Calculated properties

With r²SCAN, we obtain for Ti2Co3RhIn2 (P4/nmm, tetragonal) (remark: the magnetic order is undecided) a magnetic moment of 0.14 μB/atom.
With r2SCAN+U, we obtain for monoclinic tungsten dioxide a density of 10.56 g/cm³. When WO2 (P21/c) is measured, the density is 10.82 g/cm³ (monoclinic, X-ray density).
Calculations on the (02-21) surface of SrNi6PtAl6O18 (R-3) with r²SCAN (remark: may be polar) yield a surface energy of 1.30 J/m2.
Calculations on Ti3Nb3CdGa (R3, rhombohedral) with r2SCAN+rVV10 yield a volume of 17.2 Å³/atom.